r2SCAN meta-GGA predicts that substitutional Mg at the Al site of the Σ5 (310)[001] symmetric tilt grain boundary in CsCl-type IrAl (solute on the Al site 2.0 Å away from the interface plane, boundary area of 0.85 nm² per solute atom) (remark: not checked against measurements) has an E_seg vs. substitutional solute in bulk IrAl (E_seg < 0: segregation favored) of 0.36 eV.
r2SCAN+rVV10 predicts that the band of the O-H stretch of hydrogen-bonded OH bonded to Hf and Si (one mode per cell) at the reacting site before the step O-HfI3* + H2O → O-HfI2(OH)* + HI (earlier: HfI4 binds at O-H and loses I as HI) on (101)-oriented alpha-cristobalite SiO₂ with 4.9 Q3 Si-OH surface sites per nm² (computational cell 1.6 nm² in area) has a mean bond length ⟨r⟩ of the stretching bonds of 0.980 Å, a Cartesian IFC between the bonded atoms in the bond direction of 41.9 eV/Å² and a H-bond length d(H···O) of 2.10 Å.
r2SCAN meta-GGA gives an O atom (bonded to 3 Ga at 1.86 to 1.91 Å) (the lower in coupling of 2 such) in amorphous In-Ga-O with In:Ga = 1:5 (defect-free, melt-quenched sample 8) (remark: such values missed their lab check; a learned potential made the glass) a ¹⁷O quadrupolar coupling constant C_Q of 5.13 MHz and a quadrupolar asymmetry parameter η_Q of 0.06.
optB88-vdW//rev-vdW-DF2 predicts that SiHI₂/C₆H₆-covered tetragonal MoSi₂(112) (Si-terminated, 1.8 C₆H₆/nm²) (slab area 1.65 × 10⁻¹⁴ cm² per cell) (remark: the same calculation in rev-vdW-DF2 missed its lab check on clean surfaces; an adsorbed state may be short-lived; the clean surface's cell may differ in width) has a weakening of adsorption relative to the clean surface (positive if weaker) of 0.03 eV.
harmonic transition-state theory on r2SCAN+rVV10//rev-vdW-DF2 predicts that the reaction RhCp(CO)2* → Rh(cyclo[CCHCHCHCH])(CO)2* + H* on Rh(211) precovered with 7.9 NH per nm² (1.78 nm² cell) (remark: the same calculation in rev-vdW-DF2 missed its lab check on clean surfaces' barriers; an adsorbate's ring lies on the surface, and has nearly left its metal; the barrier may be too low, as DFT didn't follow the whole path; DFT didn't follow the whole path; the saddle is mainly another motion than the bond's breaking; the slab's lower magnetic state isn't used; may be too fast, as any rise to the separated fragments isn't counted) has a log10 of the forward rate constant in s⁻¹ at 200 °C of 1.1, a log10 of the forward rate constant in s⁻¹ at 300 °C of 3.1 and a log10 of the forward rate constant in s⁻¹ at 400 °C of 4.5.
PBE0-D3(BJ)/SMD//B3LYP-D4 predicts that the aqueous cleavage of the Hf-O bond of Hf(OH)2F-OHf(OH)3 (a cluster model of HfO2) by H3PO4 (3 further explicit waters, etchant at 1 mol/L, an alternative to the lowest path found, a path on which the metal first binds the new group) (remark: this method missed its lab check; the metal has fewer neighbors than in many solids, so may react far more easily than its film; the metal may hold too few waters; ωB97M-V's barriers on metals are below measured ones; forms with a further bridge, which can be much lower, were left out) has a largest free energy barrier at 25 °C measured from the reactants or any preceding minimum of 47.3 kJ mol⁻¹.
r2SCAN meta-GGA predicts that an O atom (bonded to 2 Ga and 1 Zn; 3.62 Å from the defect) at an O vacancy (charge 0; the missing O was bonded to 3 In; nearest metals In at 1.8 Å, In at 2.0 Å, In at 2.5 Å, Zn at 3.4 Å and Ga at 3.5 Å) in a-In–Ga–Zn–O with cation ratio In:Ga:Zn = 2:3:1 (remark: such values missed their lab check; a learned potential made the glass) has a ¹⁷O quadrupolar coupling constant C_Q of 5.03 MHz and a quadrupolar asymmetry parameter η_Q of 0.52.
TASK on r2SCAN geometries gives Se-doped InAlP₂ (P4̅m2), 1.56% Se_P, 3.4×10²⁰ cm⁻³ (ordered-alloy model without spin-orbit coupling, periodic arrangement of neutral dopant atoms, undoped bulk r2SCAN cell dimensions) (remark: the same calculation in HSE06 missed its lab check) a conductivity effective mass along c (pristine host, rigid-band model, same electron density) of 0.390 mₑ and a basal-plane (⊥ c) electron conductivity mass of the pristine host under equivalent rigid-band n-type doping of 0.590 mₑ.
HSE06 hybrid DFT gives C_Si-Coᵢ in Si-I (ground-state configuration in each charge state) (remark: the pair may not be bound) a Fermi level above E_V at which the stable charge state changes between +1 and 0, for a hydrostatic volume change of -1.5% of 0.490 eV, a Fermi level above E_V at which the stable charge state changes between +1 and 0, for a hydrostatic volume change of +1.5% of 0.574 eV, an ε(+1/0) − E_VBM at -2% (001) biaxial strain, lowest-energy orientation of 0.247 eV, an ε(+1/0) − E_VBM at +2% (001) biaxial strain, lowest-energy orientation of 0.377 eV, an ε(+1/0) − E_VBM for the lowest-energy orientation under [110] uniaxial stress at -1% strain of 0.396 eV and an ε(+1/0) − E_VBM for the lowest-energy orientation under [110] uniaxial stress at +1% strain of 0.495 eV.
optB86b-vdW on r2SCAN geometries predicts that Au in solid solution in TiSi in No. 62 (chemical potentials bounded by the elemental phases or spontaneous vacancy formation, competing compounds not considered) (remark: not checked against measurements) has an activation energy for interstitial diffusion at equilibrium under Ti-rich conditions, referenced to the most stable site of 6.22 eV and an activation energy for interstitial diffusion at equilibrium under Si-rich conditions, referenced to the most stable site of 4.67 eV.
harmonic transition-state theory on optB88-vdW//rev-vdW-DF2 gives the surface step MeCp* + O* → cyclo[C(CH₂)CHCHCHCH]* + OH* on Ir(100) (remark: the same calculation in rev-vdW-DF2 missed its lab check on barriers; the barrier may be too low, as DFT didn't follow the whole path) a log10 of the forward rate constant in site⁻¹ s⁻¹ at 200 °C and unit coverages of 6.0, a log10 of the forward rate constant in site⁻¹ s⁻¹ at 300 °C and unit coverages of 7.0, a log10 of the forward rate constant in site⁻¹ s⁻¹ at 400 °C and unit coverages of 7.8 and a log10 k_b (s⁻¹ per site, unit coverages) at 300 °C of 4.0.
r2SCAN meta-GGA gives an O atom (neighbours In at 2.21 Å (which has 5 O), In at 2.29 Å (5 O), In at 2.31 Å (5 O), In at 2.39 Å (5 O); 1.84 Å from the defect) at an O vacancy (charge +2; the missing O was bonded to 4 In and 1 Zn; nearest metals In at 2.3 Å, In at 2.3 Å, Zn at 2.4 Å, In at 2.4 Å and In at 2.5 Å) in amorphous In-Zn-O with In:Zn = 2:1 (remark: such values missed their lab check; a learned potential made the glass) a ¹⁷O quadrupolar coupling constant C_Q of -1.69 MHz and a quadrupolar asymmetry parameter η_Q of 0.74.
PBEsol ΔSCF on r2SCAN+rVV10 geometries gives a Cl atom (bonded to Hf, and to Hf of the surface) of intact adsorbed HfCl4 on monoclinic HfO₂(001) hydroxylated to 7.6 bridged OH groups/nm² (adsorption density 0.95 nm⁻²) (remark: not checked against measurements; partly dissociated, with a bond stretched by over 18%) a Cl 2p3/2 XPS chemical shift referenced to the Cl atom bonded to Hf in the free HfCl₄ molecule of -2.78 eV.
r2SCAN meta-GGA gives P_Si-Ti_Si in 4H-SiC (4H polytype, charge 0, C1 symmetry, atom: the defect's P, with 4 C as neighbours) a maximum eigenvalue of the atom's 3×3 on-site Hessian block (all other atoms frozen) of 32.8 eV/Å², a second-largest eigenvalue of the single-atom Hessian (all other atoms frozen) of 28.9 eV/Å² and a lowest eigenvalue of the single-atom Hessian (all other atoms frozen) of 28.3 eV/Å².
PBEsol on HSE06 geometries predicts that Ge_Ga-Nᵢ in alpha-GaN (charge +1, spin 1/2, about C1 symmetry, nucleus: N with 1 N at 1.33 Å, 1 Ge at 1.80 Å and 1 Ga at 1.91 Å, part of the defect, 1.33 Å from the atom with the most spin) has an a_iso(¹⁴N) of 6.63 MHz, a ¹⁴N dipolar HFCC A_dip (A∥ = A_iso + 2A_dip) of 16.0 MHz, a ¹⁴N nuclear quadrupole coupling constant of -3.82 MHz and a net spin within the atom's Voronoi cell of 0.308 electrons.
r2SCAN meta-GGA predicts that AlCo in No. 221 ([100] tensile test at a constant confining pressure of 4 GPa, other stresses relaxed, stress and strain measured from the hydrostatically compressed state) (remark: run without spin, though a magnetic state lies lower at the highest stress; past the first instability in r2SCAN) has a tensile Cauchy stress σ at a strain of 57.5% of 51.8 GPa, a tensile Cauchy stress σ at a strain of 60% of 52.4 GPa, a tensile Cauchy stress σ at a strain of 62.5% of 52.7 GPa, a tensile Cauchy stress σ at a strain of 65% of 52.7 GPa, a tensile Cauchy stress σ at a strain of 67.5% of 52.4 GPa and a tensile Cauchy stress σ at a strain of 70% of 51.9 GPa.
optB88-vdW//rev-vdW-DF2 gives dissociation of cyclic CH(SiH)CHCHCHCH* into (Cp)* + SiH* on Si-terminated Mo₅Si₃(110) (remark: the same calculation in rev-vdW-DF2 missed its lab check) an E_TS − E_IS, with the adsorbed reactant as initial state of 0.96 eV.
HSE06 hybrid DFT predicts that an Ir_Ga center in cubic GaAs (remark: unreliable, as a larger cell changes the relaxation energy greatly) has a d_FC (electron capture, initial charge state +1) of 0.25 eV.
r2SCAN meta-GGA gives the Ru-O pair (Ru on Ni's site and O off-centre on a vacant Ni site) in NiAl in Pm-3m (CsCl type structure, 108-site supercell, 4.15 Å apart, on lattice sites 4.05 Å apart, sharing 1 host neighbour, O beside 4 Al and 1 Ni) (remark: not checked against measurements; may include binding to the vacancy beside O) a pair binding energy (positive when binding is favorable) of 0.119 eV.
r2SCAN meta-GGA predicts that polar orthorhombic HfO₂ (space group 29) with cation-site Be at 3.12% and compensating O vacancies on 1.56% of the O sublattice ((001) thin film, in-plane biaxial strain -2%, one Hf₃₁BeO₆₃ quasirandom supercell, homogeneous ferroelectric switching with the path passing through the tetragonal polymorph) (remark: not checked against measurements; the tetragonal structure is distorted) has a polarization switching barrier of 59.3 meV per formula unit, a ΔE(reversed − initial), same dopant site occupancy of 6.0 meV per formula unit and a ferroelectric polarization P_s along c, half of the total reversal 2P_s of 54.2 μC/cm2.
optB86b-vdW predicts that a PtS₂/CuBiP₂S₆ heterostructure (monolayer on polar monolayer) (√3×√3/1×1 supercell, twist angle 30°, polar layer strained to match, its polarization pointing toward PtS₂, which is on its Cu side) (remark: not checked against measurements; this method probably binds layers somewhat too strongly) has a layer-layer binding energy of 22.44 meV Å⁻².
r2SCAN+rVV10 gives (In, Cl) co-doped rutile TiO₂ with 1 In replacing Ti and 1 Cl replacing O in 16 formula units (lowest-energy config. found, stress = 0, SG Cm) (remark: not checked against measurements; the rutile cell can't hold a distortion that may lower it) an effective coordination number of In of 6, a Δr_max(In) from the ideal site of 0.08 Å, a Δr_max(O) from the ideal site of 0.26 Å and a Δr_max(Cl) from the ideal site of 0.19 Å.
PBEsol on HSE06 geometries predicts that a Cu_Y center in bixbyite Y₂O₃ (charge -1, spin 1/2, on the Y site with 6 O at a mean 2.28 Å, about C1 symmetry, nucleus: Y with 6 O at 2.24 to 2.33 Å, 3.57 Å from the atom with the most spin) has a net spin within the atom's Voronoi cell of 0.003 electrons.
harmonic transition-state theory on RPBE//rev-vdW-DF2 gives the reaction Si₂Cl₆* → SiCl₂SiCl₃* + Cl* on Si-terminated NbSi₂(101̄2) precovered with 3.3 N(CH₃)₂ per nm² (slab area 1.53 × 10⁻¹⁴ cm² per cell) (remark: an adsorbed state may be short-lived; the layer rearranges into a higher form than its reference, and a lower one may exist; the search may have missed a lower arrangement of the layer; getting through the layer probably has a higher barrier; may be too fast, as any rise to the separated fragments isn't counted; the reactant is unbound in this method, so this means little) a log10 of the forward rate constant in s⁻¹ at 200 °C of -2.2, a log10 of the forward rate constant in s⁻¹ at 300 °C of 0.3 and a log10 of the forward rate constant in s⁻¹ at 400 °C of 2.1.